Simulation summary

Within r²SCAN, a neutral Ag interstitial in Sr2AgZn (space group P4/mmm) (32-atom cell) is found to have a density of states within about 0.4 eV of the Fermi level of 0.677 states/eV per atom.
The (010) facet of MnMgF4 (space group C2/c, no. 15) (10.8 Å film) was studied in r2SCAN+rVV10, where its net moment equals 0.83 μB/atom.